DFT results

Task: estimate the GGA-PBEsol result for neutral interstitial B in orthorhombic Mg₅Pt₆Ni (space group Immm, #71) (36-atom cell).
Answer: DOS within ~0.4 eV of E_F 0.413 states/eV per atom

Q: What does HSE give for a Ti atom occupying a Zr lattice site in rhombohedral Zr₂MoFe₃ (space group R3̄m, #166) (1 in 12)?
A: The DOS within ~0.4 eV of E_F is 0.499 states/eV per atom, the spin polarization ratio near the Fermi energy is -1.53 %, the M_tot per cell is 2.984 μ_B and the largest atomic spin magnetic moment is 3.010 μ_B.

Q: What does GGA-PBEsol give for trigonal Sr₃Ti₂RuO₉ (space group P3̄m1, #164)?
A: The DOS within ~0.4 eV of E_F is 0.222 states/eV per atom, the spin polarization ratio near the Fermi energy is -30.59 % and the largest atomic spin magnetic moment is 1.135 μ_B.

Task: estimate the r²SCAN result for a Sn atom occupying a Nb lattice site in WC-type NbN (1 in 18).
Answer: DOS within ~0.4 eV of E_F 0.238 states/eV per atom

Task: estimate the rMS-RPBEl result for hexagonal Ti₂AlN (space group P6₃/mmc, #194).
Answer: DOS within ~0.4 eV of E_F 0.429 states/eV per atom

Q: What does GGA-PBEsol give for a C atom occupying a S lattice site in cubic Cu₃AsS₄ (space group P4̄3m, #215) (1 in 16)?
A: The DOS within ~0.4 eV of E_F is 0.428 states/eV per atom.

Q: What does HSE give for a neutral vacant Ga site in cubic Rh₇Ga (space group Fm3̄m, #225) (32-atom cell)?
A: The DOS within ~0.4 eV of E_F is 0.740 states/eV per atom.

Q: What does GGA-PBEsol give for neutral antisite Ag on the Ir sublattice in monoclinic IrAg₂Zn₅ (space group C2/m, #12) (32-atom cell)?
A: The DOS within ~0.4 eV of E_F is 0.290 states/eV per atom.

Q: What does WC give for neutral interstitial O in orthorhombic La₃YSb₄ (space group Cmmm, #65) (32-atom cell)?
A: The DOS within ~0.4 eV of E_F is 0.194 states/eV per atom.

Q: What does TM give for neutral antisite Se on the Sn sublattice (site 3 of 3) in trigonal TaSn₃S₂Se₆ (space group P3m1, #156) (48-atom cell)?
A: The DOS within ~0.4 eV of E_F is 0.210 states/eV per atom.

Q: What does GGA-PBEsol give for an Al atom occupying a Co lattice site in inverse Heusler Mn₂CoGa (space group F4̄3m, #216) (1 in 8) (remark: doubtful)?
A: The DOS within ~0.4 eV of E_F is 0.629 states/eV per atom, the spin polarization ratio near the Fermi energy is 45.15 %, the M_tot per cell is 16 μ_B and the largest atomic spin magnetic moment is 2.604 μ_B.

Q: What does r²SCAN give for an In atom occupying a Sn lattice site (site 1 of 3) in orthorhombic Sr₂Cu₃ZnSn₄ (space group C222, #21) (1 in 12)?
A: The DOS within ~0.4 eV of E_F is 0.341 states/eV per atom.

Task: estimate the rVV10 result for orthorhombic HfNiBi (space group Pmma, #51) (remark: doubtful: the average over energy may be far from the value at the Fermi level itself, and can even change the other way).
Answer: DOS within ~0.4 eV of E_F 0.635 states/eV per atom

Task: estimate the r2SCAN+rVV10 result for tetragonal Ti₄In₂C (space group I4₁/amd, #141).
Answer: DOS within ~0.4 eV of E_F 0.719 states/eV per atom

Q: What does vdW-DF3-opt2 give for ω-WB₂?
A: The DOS within ~0.4 eV of E_F is 0.265 states/eV per atom.

Q: What does r2SCAN+SOC give for a Nb atom occupying a Hf lattice site (site 1 of 2) in rhombohedral Hf₄Zr₂C₅ (space group R3̄m, #166) (1 in 12)?
A: The DOS within ~0.4 eV of E_F is 0.378 states/eV per atom.